Calculated properties

When TlB2F7 in P-6m2 is calculated with r²SCAN0, the calculated electronic band gap is 8.2 eV. When MgPdAs in P63/mmc is calculated with r2SCAN, the cell volume per atom is 17 Å^3/atom. We ran r2SCAN on BaPrNiO4 in Cmmm and found that its ρ_calc is 6.98 g/cm³ and its E_hull (compound itself excluded from the hull) is 7 meV per atom. When YbCuP in I41md is calculated with r2SCAN, the bulk elastic modulus is 95 GPa. When Sr13Cu2S5 in P3m1 is calculated with r2SCAN, the cell volume per atom is 37 Å^3/atom. We ran r2SCAN on BaMg3Pt2 in P6/mmm and found that its magnetization M is 0.0 μB per atom. We ran PBE on SrTa2O6 in C2/c (no spin) and found that its ρ_calc is 7.39 g/cm³ and its E_coh per atom is 7.07 eV atom⁻¹. We ran PBE on ScNiGe in Pnma and found that its formation energy is -0.8 eV atom⁻¹. When LiVF4 in I41md is calculated with r²SCAN+rVV10, the magnetization M is 0.3 μB per atom. When (P4S4)(NH3)2 in P1 is calculated with r²SCAN+D4, the calculated electronic band gap is 2.5 eV. We ran r²SCAN+rVV10 on Ba2PtI2 in R-3m and found that its magnetization M is 0.0 μB per atom. When lithium metaphosphate in Pbcn is calculated with G0W0 from r²SCAN, the offset of the lowest direct bandgap above the fundamental bandgap in one-shot GW before excitonic corrections is 0.00 eV. When RbLiMoO4 in Cc is calculated with r2SCAN, the magnetization M is 0.0 μB per atom. When CuP2O6 in I4122 is calculated with PBEsol (remark: the magnetic order is undecided), the maximum atomic magnetic moment μ_max is 0.65 μ_B, the net magnetization is 0.00 T and the energy by which FM order is favored over the best competing order is 0.0 meV per magnetic atom. We ran vdW-DF3-opt2 on LiCdI3 in P3m1 and found that its exfoliation energy normalised by in-plane area is 17.2 meV/Å². We ran r²SCAN+rVV10 on double perovskite strontium copper tungstate and found that its calculated electronic band gap is 0.7 eV. When Rb2BaCdBi2 in Pmc21 is calculated with r²SCAN+rVV10, the cell volume per atom is 39 Å^3/atom. We ran r2SCAN on BaMnIrO6 in P312 and found that its calculated direct band gap is 0.71 eV. We ran r²SCAN+rVV10 on ThSnOS2 in P4/nmm and found that its cell volume per atom is 21 Å^3/atom. When Li4RuO5 in I4/m is calculated with r2SCAN, the ρ_calc is 4.12 g/cm³ and the E_coh per atom is 4.41 eV atom⁻¹. When YOs2Si2 in I4/mmm is calculated with r2SCAN, the formation energy is -0.8 eV atom⁻¹. When Rh3Pb2Bi in P-62m is calculated with r2SCAN, the cell volume per atom is 21 Å^3/atom. We ran the learned potential PET-MAD, at its own relaxed structure and not DFT's on LaSnAsP in P4/nmm and found that its volume after relaxation with a machine learning potential is 27.46 Å^3/atom, its MLIP formation energy (MLIP-relaxed structures) is -0.836 eV atom⁻¹ and its MLIP energy above competing phases (MLIP-relaxed structures) is 105 meV per atom. When Ti5CuP2 in C2 is calculated with r2SCAN, the formation energy is -0.7 eV atom⁻¹.